Calculated properties

Task: estimate the r2SCAN shifted to the HSE06 gap result for PtBaO₂ (space group No. 63).
Answer: calculated offset of the absorption onset above the band gap 0.00 eV, direct absorption onset at α = 10 μm⁻¹ 3.78 eV and ideal solar cell efficiency η (thickness L = 0.5 μm, direct absorption) 25.0 %